DFT results

α-cristobalite SiO2(101) with 4.9 single silanols per nm², etch step (*O)Si(CH3)3 + HF(g) + H2O(g) → *OH + H2O(g) + SiF(CH3)3(g) (HF breaking the last Si-O back bond, with H2O as the proton's relay), 1.63 nm² cell by HSE06-D3(BJ)//r2SCAN+rVV10 -> lowest unoccupied level of the slab (after the step, with any gaseous product gone, relative to vacuum) -1.46 eV
β-Si3N4(0001) with NH2 at 6.0 × 10¹⁴ cm⁻² and NH at 6.0 × 10¹⁴ cm⁻², reaction N-H* + SiHMe(OEt)2 → N-SiHMe(OEt)* + EtOH (first ligand exchange), 1.50 nm² supercell by HSE06-D3(BJ)//r2SCAN+rVV10 -> lowest unoccupied level of the slab (after the step, with any gaseous product gone, relative to vacuum) -0.65 eV